Calculated properties

amorphous In-Ga-Zn-O (In:Ga:Zn = 1:4:1), O vacancy (charge +1; the missing O was bonded to 3 Ga; nearest metals Ga at 1.8 Å, Ga at 2.1 Å, Ga at 3.0 Å, Zn at 3.1 Å and Ga at 3.5 Å) by r²SCAN (remark: not checked against measurements; a learned potential made the glass; this form is never the stable one in HSE06) => root-mean-square width of the entire electron spin resonance spectrum arising from indium, gallium and hydrogen hyperfine interactions 104.4 mT, second-moment width √M2 of the full In, Ga and H ESR hyperfine envelope omitting the nucleus with the largest share of M2 38.6 mT, spin PR (fraction of the ~170-atom supercell) 0.032